Calculated properties

Q: What does r2SCAN+rVV10 give for the etch step (*Si)3Si• + COF2(g) → (*Si)3SiF + COF(g) (the dangling bond taking F from COF2) on Si(111) with a monolayer of H (one on each outermost Si atom) (1.15 nm² supercell) (remark: its k-points omit Γ, so the gap may be too wide)?
A: The lowest unoccupied energy level of the slab relative to vacuum after the reaction step and removal of any gaseous product is -3.83 eV.

Q: What does HSE06-D3(BJ)//r2SCAN+rVV10 give for the reaction O-H* + SiHCl3 → O-SiCl3* + H2 (first ligand exchange) on α-cristobalite SiO2(101) with 4.9 single silanols per nm² (1.63 nm² cell)?
A: The slab LUMO energy relative to vacuum after the reaction step (any gaseous product removed) is -1.40 eV.